First-principles data

FeTeS in Pmn21, (010) surface, 9.6 Å film
functional: PBE
remark: doubtful: it includes the strain energy of another functional's geometry
surface energy σ: 1.11 J m-2

Li4Cl3Br in C2/m, (010) surface, 5.5 Å film
functional: PET-OMat-S (machine-learned potential)
surface energy σ: 0.33 J m-2